Calculated properties

compound & space group & system & functional & remark & log10 of the permeability in atoms/(m s) (100 °C) & log10 of the permeability in atoms/(m s) (400 °C) & log10 of the permeability in atoms/(m s) (800 °C) \\
\hline
hafnium diboride & P6/mmm & interstitial Cl (Clᵢ) diffusion, fastest direction: [001], at 1 bar HCl and 1 bar H₂, dilute limit, compound formation neglected & r2SCAN+rVV10 + harmonic transition-state theory on rescaled r2SCAN geometries and vibrations & not checked against measurements & -175.5 & -89.5 & -49.6 \\
AuAl2 & Fm-3m & B migration by the interstitial mechanism, at rest B takes a site of Au and pushes that atom out, under 1 bar each of B2H6 and H2, as if the solution stayed dilute and no compound formed & PBEsol + harmonic transition-state theory on rescaled r2SCAN geometries and vibrations & not checked against measurements; the lowest interstitial has a host atom off its site, which may take a high barrier to reach; the barrier differs much at the rougher settings that chose the path & -13.2 & 5.3 & 14.0 \\
dimolybdenum carbide & Pbcn & interstitial Cl (Clᵢ) diffusion, fastest diffusion direction [001], 1 bar Cl₂, dilute limit assumed, compound formation neglected & r2SCAN + harmonic transition-state theory & not checked against measurements; the lowest interstitial has a host atom off its site, which may take a high barrier to reach; in the undisturbed crystal it would dissolve less, bind to vacancies more strongly and perhaps move faster; the small cell strains the saddle, raising its energy; one saddle of the network is mostly a move of host atoms, with an assumed prefactor; reaching this path from the most stable site may cost more & -57.9 & -24.6 & -9.1 \\
titanium monosilicide & Pnma & interstitial P (Pᵢ) diffusion, fastest direction: [010], at 1 bar PH₃ and 1 bar H₂, dilute limit, compound formation neglected & RPBE + harmonic transition-state theory on rescaled r2SCAN geometries and vibrations & not checked against measurements & -35.3 & -9.5 & 2.5 \\